R32 Ni3Se2(10-11) on P4/nmm LaOCl(001) was studied in r²SCAN+rVV10, where its minimum distance across the interface d_min equals 2.40 Å and its interfacial dipole equals 0.371 eV.
P6/mmm ZrB2(0001) deposited on Pnma YFeO3(110) was studied in r²SCAN+rVV10, where its minimum distance across the interface d_min equals 2.15 Å and its interfacial dipole equals 0.277 eV.
Pm-3m RuAl(100) deposited on P63/mmc Na3As(10-10), lattice match 3 was studied in r²SCAN+rVV10, where its minimum distance across the interface d_min equals 2.45 Å and its interfacial dipole equals 2.48 eV.
Cmcm Ca3VN3(100) deposited on Ia-3 In2O3(100) was studied in r²SCAN+rVV10, where its minimum distance across the interface d_min equals 2.17 Å.